DFT results

Formula & Space group & Method & Bulk modulus B [GPa] \\
\hline
cubic BaZrO3 & Pm-3m & r²SCAN & 163 \\
Pt4Cd3In & I4/mmm & r²SCAN+rVV10 & 170 \\
BaAu4Sn12 & Im-3 & r²SCAN & 67 \\
Ta24NbW7 & Fm-3m & r²SCAN & 223 \\
Y3ScO6 & Ia-3 & r²SCAN+rVV10 & 157 \\
SmTaB4 & P6/mmm & r²SCAN+rVV10 & 229 \\
NaSn3Se4 & I4/mmm & r²SCAN+rVV10 & 55 \\
Sm2TlTe & R-3m & r²SCAN+rVV10 & 61 \\